First-principles data

Crystal, System, Theory, Remark, Only stable charge state within the gap of amorphous InGaZn₄O₇ [e]
vacant O site near the boundary between non-crystalline Al₂O₃ and non-crystalline InGaZn₄O₇, "within a-Al₂O₃, 5.1 Å beyond interface 2, first shell of 3 Al", HISS, one site in one model; shallow levels aren't counted; a lower structure may be missing, 2
an O vacancy near the interface of amorphous HfO2 on amorphous InGaZn4O7, "2.0 Å into the amorphous InGaZn4O7 from interface 2, at a site bonded to 1 Ga + 1 In + 2 Zn", HSE, one site in one model; shallow levels aren't counted; the defect moves or rebonds away from this site; includes a wider rearrangement of the stack; a lower structure may be missing, 2